r²SCAN run on rhombohedral Sr3La5Al4Hf4O24 (R3), (01-12) slab finished: specific surface energy = 1.28 J/m2
r²SCAN run on triclinic Zn2Sn3Ta2O13 (P-1), (101) slab finished: specific surface energy = 1.15 J/m2
r²SCAN run on cubic V3Ru (Fm-3m), (100) slab finished: specific surface energy = 3.49 J/m2
r²SCAN run on hexagonal YZn2 (P6/mmm), (10-12) slab finished: specific surface energy = 1.27 J/m2